compound & symmetry & case & functional & remark & result \\
\hline
Re & P6$_3$/mmc, No. 194 & isolated 0.67 nm thick (0001) slab, 3-layer slab at 300 K, current in the [1$\bar{1}$00] direction & RPBE on rescaled r2SCAN geometries & not checked against measurements & Sharvin conductance per unit width with E$_F$ shifted by -0.2 eV 13.9 G₀/nm; Sharvin conductance per unit width with E$_F$ shifted by -0.1 eV 15.0 G₀/nm; Sharvin conductance per unit width with E$_F$ shifted by +0.1 eV 14.3 G₀/nm; Sharvin conductance per unit width with E$_F$ shifted by +0.2 eV 13.0 G₀/nm \\
hydroxylated hexagonal La$_2$O$_3$(0001) with a surface OH concentration of 10.0 × 10¹⁴ cm⁻² & - & surface O atom (bonded to O and 5 La; 3.4 Å below the adsorbate-free surface's top heavy atom) beside reacted Cl2 (split into 2 × Cl (on La)), 0.83 nm⁻² coverage & PBEsol ΔSCF on r2SCAN+rVV10 geometries & its lab check passed, but had no case like this; one of several forms of this termination; the surface is metastable, as it has a lower form; other products may be lower; a little less sure, as it converged slowly & O 1s BE (vs. E$_{vac}$ of the adsorbate-free surface, one-point calibration to experiment) 535.15 eV \\
GaN(10$\bar{1}$0) surface with every topmost Ga capped by one NH$_2$ and every topmost N by one H & - & Hf atom (bonded to 4 Cl, and to 2 N of the surface) of intact adsorbed HfCl4, 1.01 nm⁻² coverage & PBEsol ΔSCF on r2SCAN+rVV10 geometries & its lab check passed, but had no case like this; its calibration, in a metal, may not carry over; less sure for a transition metal in a compound & Hf 4f7/2 BE (vs. E$_{vac}$ of the adsorbate-free surface, one-point calibration to experiment) 20.68 eV \\
InGaZnO4 & P2/m & vanadium (V, which isn't a vacancy) on Ga's site, Ga and Zn ordered in rows, charge 0, spin 1, about Cs symmetry, nucleus: V with 5 O at 1.89 to 2.14 Å, part of the defect and with the most spin & PBEsol on HSE06 geometries & not checked against measurements & C$_Q$(⁵¹V) 7.31 MHz \\
a-InZnO (In:Zn = 2:1) & - & O atom (bonded to 4 In; 3.13 Å from the defect) at an O vacancy holding two H (charge +2; as one H on metal and a hydroxyl; the missing O was bonded to 4 In; nearest metals In at 1.9 Å, In at 2.0 Å, In at 2.4 Å, In at 2.6 Å and In at 3.3 Å) & HSE06 on r2SCAN geometries & such values missed their lab check; a learned potential made the glass; includes a lasting rearrangement of the glass & ¹⁷O NMR quadrupolar coupling parameter C_Q 2.46 MHz \\
Mg at the Σ19 (116) symmetric tilt grain boundary about [1$\bar{1}$0] in bcc Mo & - & preferred segregation site, areal solute density 1/0.61 nm⁻² & r2SCAN meta-GGA & - & shortest Mg-Mo distance from the solute 2.72 Å; net atomic charge of the Mg solute (Bader) 1.56 e; site volume of the Mg solute from Voronoi tessellation 20.6 Å3 \\
alpha-Al2O3 & R-3c & Ca on Al's site next to Ge on Al's site, in its lowest form at each charge & DD-r2SCAN & not checked against measurements & relaxation volume for q = +2, E$_F$ at the VBM 14.8 Å3; relaxation volume (charge state +2, electron reservoir at the CBM) 30.9 Å3 \\
Ruddlesden-Popper Sr5Ti4O13 with 1 Zr for Ti in 2 formula units & - & stress-free, space group C2 & r2SCAN+rVV10 & not checked against measurements & mean bond distance around Sr 2.707 Å; length of the shortest bond to any strontium atom 2.463 Å; effective CN of Sr atoms 10.1; maximum displacement d$_{max}$ of Sr from its ideal site 0.11 Å; mean bond distance around Ti 1.956 Å; length of the shortest bond to any titanium atom 1.925 Å \\
a single P adatom on Nb(110) & - & - & transition-state theory on r2SCAN+rVV10 & this method missed its lab check on barriers & hopping rate per path in the easiest direction at 25 °C 280 s⁻¹; hopping rate per path in the easiest direction at 100 °C 31000 s⁻¹; hopping rate per path in the easiest direction at 250 °C 6.6e+06 s⁻¹; hopping rate per path in the easiest direction at 400 °C 1.3e+08 s⁻¹ \\
amorphous multicomponent oxide with In, Ga and Zn cations in a mole ratio of 4:2:3 & - & O atom (bonded to 2 In and 2 Ga; to 1 In and 2 Ga without the defect; 3.84 Å from the defect) at an O vacancy (charge 0; the missing O was bonded to 2 In and 1 Zn; nearest metals In at 1.8 Å, Zn at 2.0 Å, In at 2.1 Å, In at 3.5 Å and Ga at 3.5 Å) & HSE06 on r2SCAN geometries & such values missed their lab check; a learned potential made the glass & ¹⁷O NMR quadrupolar coupling parameter C_Q 3.25 MHz \\
fluorinated monoclinic HfO2(001), with 7.6 bridging F per nm² & - & F atom (bonded to 2 Hf of the surface) of reacted F2 (split into 2 × F (on Hf)), coverage 0.95 per nm² & PBEsol ΔSCF on r2SCAN+rVV10 geometries & not checked against measurements; one of several forms of this termination; the surface is metastable, as it has a lower form; other products may be lower & F 1s core-level shift (CLS) from F bonded to F in the free F$_2$ molecule -5.77 eV \\
wurtzite AlN & P6$_3$mc, No. 186 & Ti–Zr complex (Ti$_{\mathrm{Al}}$–Zr$_{\mathrm{Al}}$), charge -2, atom: N with 2 Al at 1.78 Å, 1 Zr at 2.09 Å and 1 Ti at 2.10 Å, 2.1 Å from the defect & r2SCAN ΔSCF & such values missed their lab check & N 1s core-level shift relative to the perfect crystal -2.34 eV; initial-state term of ΔE$_B$(N 1s) (defective minus perfect crystal) -1.93 eV; ΔE$_B$(N 1s) due to final-state effects (vs. the pristine host) -0.41 eV \\
*NHN → *NH + *N over Ir(100) & - & - & optB88-vdW//rev-vdW-DF2 & the same calculation in rev-vdW-DF2 missed its lab check & activation energy from the adsorbed reactant 0.47 eV \\
In diffusion along the Ru(0001)/Ti-terminated TiN(111) coincidence interface & - & domain-matched at 16:13 surface unit cells, 13.9° twist, TiN carrying strains of 0.3% and 0.3% & r2SCAN meta-GGA & this method missed its lab check; an idealized interface & E$_m$ of the substitutional In–Ru vacancy pair along [2$\bar{1}$$\bar{1}$0] 2.46 eV; E$_m$ of the substitutional In–Ru vacancy pair along [01$\bar{1}$0] 2.46 eV \\
CHCNH2 adsorbed on Al/Cu-terminated θ-CuAl2(101) & - & - & RPBE//rev-vdW-DF2 & the same calculation in rev-vdW-DF2 missed its lab check & binding energy to the surface (negative if bound) -1.83 eV; reaction energy to form it from the gases CH$_4$, NH$_3$ and H$_2$ 3.42 eV \\
amorphous In-Zn oxide (In:Zn = 1:2) & - & Zn atom (bonded to 4 O; to 5 O without the defect; 3.92 Å from the defect) at an O vacancy (charge +2; the missing O was bonded to 2 In and 2 Zn; nearest metals Zn at 1.9 Å, In at 1.9 Å, Zn at 2.0 Å, In at 2.5 Å and Zn at 3.0 Å) & HSE06 on r2SCAN geometries & such values missed their lab check; a learned potential made the glass & nuclear quadrupole coupling constant C_Q of ⁶⁷Zn 27.0 MHz \\
fluorinated (110) surface of rutile SnO$_2$, with terminal and bridging F at 4.7 and 4.7 nm⁻² respectively & - & etch step *SnF2 + *O + HF(g) + HF(g) → *SnF2-F + *O-H + HF(g) (HF splitting its H-F bond over SnF2 and O, with a second HF as the proton's relay), r(Sn–O) 2.02, 2.02, 2.03 and 2.03 Å, r(Sn–F) 2.08 and 2.08 Å in the initial state, 1.29 nm² cell & rev-vdW-DF2//r2SCAN+rVV10 & not checked against measurements; sensitive to the slab's thickness & energy of co-adsorption of both molecules prior to reaction (exothermic negative) -0.68 eV; energy of reaction for infinitely separated reactants and products 1.08 eV; reaction energy ΔE$_r$ (free reactants to adsorbed products, desorption excluded) 0.46 eV; desorption energy E$_{des}$ of the volatile product 0.62 eV \\
Mn adatom on single-layer 1T-HfSe$_2$ & - & - & HSE06+D3(BJ)//r2SCAN+rVV10 & the same calculation in r2SCAN+rVV10 missed its lab check on metal adatoms; the program warned about an electronic state; may depend on the cell and k-mesh & adsorption energy relative to the free atom (negative = bound) -1.817 eV \\
ZnSe:Al (F-43m, [Al] = 1.4×10²¹ cm⁻³, 6.25% of the Zn sublattice) & - & neutral dopants on a regular lattice, r2SCAN cell of the dopant-free crystal, SOC off & LAK on r2SCAN geometries & not checked against measurements & rigid-band E$_F$ − E$_{CBM}$ of the pure host at equal electron concentration 1.238 eV; rigid-band density of states at the Fermi level of the undoped host at the same electron concentration 6.2e+21 per eV per cm³ \\
crystalline Si$_3$Ge (P-4m2) with 1.9×10²⁰ cm⁻³ of Sb impurities at 0.521% Si-site occupancy & - & ordered alloy host, neutral dopants in a periodic supercell, site with 2 Si and 2 Ge neighbors, lattice fixed at undoped r2SCAN values, C$_{2v}$ site, without spin-orbit coupling & LAK on r2SCAN geometries & not checked against measurements; another form is close in energy, and other methods may prefer it & impurity potential seen by electrons 0.20 eV from E$_C$ at a crystal momentum transfer of 0.40 Å⁻¹ (rms matrix element × V$_{cell}$) 38 eV Å³ \\
Si(100)-(2×1):H (one H per dimer atom) & - & reaction Si-H* + Ge(OEt)4 → Si-Ge(OEt)3* + EtOH (ligand exchange on a hydrogen-ended surface), 1.18 nm² supercell & r2SCAN+rVV10 & - & post-step minus pre-step surface dipole moment per cell (outward positive, any released gas excluded) 0.11 e Å \\
reaction NiCp(NO)* → Ni(cyclo[CCHCHCHCH])(NO)* + H* on Ni-terminated δ-Ni2Si(100) (axes b < a < c) precovered with 7.6 H per nm² & - & surface cell area 1.05 nm² & harmonic transition-state theory on optB88-vdW//rev-vdW-DF2 & the same calculation in rev-vdW-DF2 missed its lab check on clean surfaces' barriers; the layer rearranges into a higher form than its reference, and a lower one may exist; the barrier may be too high, as the path starts above the reactants' lowest state; may be too fast, as any rise to the separated fragments isn't counted & log10 k$_{fwd}$ (s⁻¹) at 200 °C -3.7; log10 k$_{fwd}$ (s⁻¹) at 300 °C -0.6; log10 k$_{fwd}$ (s⁻¹) at 400 °C 1.5 \\
amorphous multicomponent oxide with In, Ga and Zn cations in a mole ratio of 3:1:1 & - & In atom (with a share of the trapped electrons; neighbours O at 2.15, 2.15, 2.21, 2.26 and 2.29 Å; nearest metal Ga at 3.02 Å; 2.08 Å from the defect) at an O vacancy (charge 0; the missing O was bonded to 4 In; nearest metals In at 1.8 Å, In at 2.1 Å, In at 2.4 Å, In at 2.6 Å and In at 3.8 Å) & r2SCAN meta-GGA & a learned potential made the glass & change in s-orbital occupation in the atomic sphere relative to the same atom in the defect-free structure 0.05 \\
pristine (110) surface of rutile GeO$_2$ & - & ordered monolayer of the alcohol C8H18O (R-OH → RO* + H*, R = octyl, H* on a surface anion), 3.74 molecules/nm², 2 per cell & rev-vdW-DF2 & sensitive to the slab's thickness; protons moved, so the layer isn't quite the equation's product & number of gauche defects in the tails 0 per cell; average number of molecule–surface bonds 1 per molecule; average O(molecule)–Ge(surface) bond distance 1.97 Å \\